| formula | symmetry | theory | K0 [GPa] |
|---|---|---|---|
| tetragonal BaSc₂As₂ | I4/mmm, No. 139 | PET-OMat-S (machine-learned potential) | 39 |
| SrMoF6 | R-3 | MACE-MPA-0 (machine-learned potential) | 49 |
| Si5Ge3Sn2 | Cm | PET-OMAD-S (machine-learned potential) | 67 |
| Ag4Pt5 | I4/mmm | r²SCAN | 178 |
| rhombohedral ordered AlP₀.₂As₀.₂Sb₀.₆ | R3m, No. 160 | MACE-MPA-0 (machine-learned potential) | 62 |
| trigonal In₂GeSTe₂ | P3m1, No. 156 | PBEsol | 51 |
| rhombohedral ordered TlO₃Br₀.₅Cl₀.₅ | R3m, No. 160 | PBEsol | 19 |
| rhombohedral Ru₂PtNiAl₄ | R3̄m, No. 166 | PBEsol | 207 |
| Ta4Nb4Cr12Co3Ni | C2/m | SevenNet-l3i5 (machine-learned potential) | 214 |
| GdYPd6In | P3m1 | PBEsol | 124 |
| orthorhombic Mg₈PdAu₂ | Immm, No. 71 | PET-OMat-S (machine-learned potential) | 59 |
| monoclinic ordered LiBa₀.₅Sr₀.₂₅Ca₀.₂₅Bi | C2/m, No. 12 | r²SCAN | 31 |
| monoclinic ordered ZnSiP₀.₅SbAs₀.₅ | C2, No. 5 | PBEsol | 67 |
| monoclinic ordered Sr₂PCl₀.₅Br₀.₅ | P2/m, No. 10 | LDA | 39 |
| cubic KNaMnH₆ | F4̄3m, No. 216 | r²SCAN | 19 |
| rhombohedral YRhZnCd₃ | R3m, No. 160 | PET-OMat-S (machine-learned potential) | 85 |
| TaCoCuAl | P4mm | PBEsol | 188 |
| tetragonal Ti₂CrZn | P4/mmm, No. 123 | PET-OMat-S (machine-learned potential) | 120 |
| Sr2MgP2 | Cmc21 | PET-OMat-S (machine-learned potential) | 43 |
| CsIF6 | R-3 | PBEsol | 9 |
| tetragonal AgIn₂BiTe₂ | I4̄m2, No. 119 | r²SCAN | 39 |
| triclinic Hf₄Mn₂Fe₃Co₃ | P1̄, No. 2 | MACE-MPA-0 (machine-learned potential) | 162 |
| Rh2NiAl3 | P4/mmm | r²SCAN | 201 |
| monoclinic Fe₂Co₃Sb₄ | Cm, No. 8 | SevenNet-l3i5 (machine-learned potential) | 82 |